| formula | symmetry | case | theory | surface energy per unit area [J m⁻²] |
|---|---|---|---|---|
| Hf1 Pt7(100) surface | I4/mmm | film thickness 3.9 Å | PET-OMat-S (machine-learned potential) | 1.96 |
| F6 Re1 Zn1(11-20) surface | R-3 | film thickness 7.8 Å | r2SCAN | 0.78 |